Simulation summary

gas-phase oxidative-addition pathway from Mo(CH₂CHCHCH₂)₂ + CH₃CH₂I to Mo(CH₂CHCHCH₂)₂(C₂H₅)I; r²SCAN-D4//ωB97X-D3(BJ) (remark: the same calculation in ωB97M-V missed its lab check on transition metals' reaction enthalpies; the path may end in a higher isomer of the product); 298 K reaction enthalpy -156.3 kJ mol⁻¹
O migration at Ir(111) (toward the bulk), 1.7 O atoms/nm², from its most stable site up to 2.15 Å deep to that 2.15 to 4.3 Å deep; RPBE on rescaled rev-vdW-DF2 geometries (remark: not checked against measurements; magnetic, but relaxed without spin; the saddle leads to a state with a displaced host atom; not the effective barrier, as the route passes a lower minimum that would trap the atom); energy of the saddle point relative to the starting site, without zero-point energy 2.98 eV
SiO₂(101) (α-cristobalite) terminated by 2.4 OH and 2.4 trimethylsilyloxy groups per nm², band of the Si-O stretch of O bonded to Hf and Si (mixed with the Hf-O stretch of O bonded to Hf and Si; one mode per cell) at the reacting site after the step O-H* + HfCl4 → O-HfCl3* + HCl, 1.6 nm² cell; rev-vdW-DF2 (remark: not checked against measurements; one of several forms of this termination; the product may have lower forms); surface-normal component of the infrared intensity per cell 230 km/mol
hexagonal La₂O₃, silicon on the lanthanum site paired with nitrogen on the oxygen site, charge +1, spin 1/2, on the O site with 6 La at a mean 2.73 Å, about Cs symmetry, nucleus: La with 6 O at 2.35 to 2.88 Å and 1 N at 2.75 Å, 2.75 Å from the atom with the most spin, mean of 2 alike; HSE06 (remark: this charge is never the stable one; the isotropic part lacks core polarization); smallest-magnitude principal value of the ¹³⁹La hyperfine tensor -12.8 MHz; middle eigenvalue of the ¹³⁹La hyperfine interaction tensor (ordered by absolute value) -15.5 MHz; principal ¹³⁹La hyperfine coupling of largest magnitude -18.8 MHz